Simulation summary

Q: What does SevenNet-0 (machine-learned potential) give for CoIrSi₂V₂ in P4̄m2, no. 115?
A: The formation energy is -0.42 eV per atom.

Task: estimate the DFT (PBEsol) result for Co₂Ge₃La₂PbSi₂ in Iba2, no. 45.
Answer: formation energy -0.57 eV per atom